AsS$_2$ (space group C2/m, #12), uniaxially strained by +1% along [010] by HSE06+D3 => electron effective mass m* 0.55 m_0
AuCa$_2$O$_2$Cl (space group R-3m, #166), +1% equibiaxial strain in (0001) by GGA-PBEsol => electron effective mass m* 0.55 m_0
LiYBaTe$_3$ (space group P2$_1$/m, #11) by HSE06 => electron effective mass m* 0.39 m_0
SbTlF6 (space group R-3) by TM => electron effective mass m* 0.94 m_0